At the r2SCAN level, triclinic Ba2(C3O3N3)(OCN) in #2 shows a total (electronic + ionic) dielectric constant of 8.4.
At the r2SCAN level, Pr4O4(PO4)Cl in Pmn21 (remark: signs depend on the cell's orientation) shows an EO coefficient r42 of 1.62 pm/V, an EO coefficient r13 of -1.04 pm/V, an EO coefficient r33 of 0.97 pm/V, an EO coefficient r51 of -0.81 pm/V and an EO coefficient r23 of 0.63 pm/V.
According to r2SCAN, hexagonal Ca3V2O3S4 in #173 has a V–O nearest-neighbor distance of 1.69 Å, a V–S nearest-neighbor distance of 2.22 Å and a Ca–O nearest-neighbor distance of 2.36 Å.
At the r2SCAN level, Hf6ON in R-3 shows a u_rms,∥c(Hf, 298 K) of 0.061 Å, a Hf RMS displacement ⊥ c at 298 K of 0.061 Å, a u_rms,∥c(O, 298 K) of 0.066 Å, an O RMS displacement ⊥ c at 298 K of 0.070 Å, a u_rms,∥c(N, 298 K) of 0.063 Å and a N RMS displacement ⊥ c at 298 K of 0.067 Å.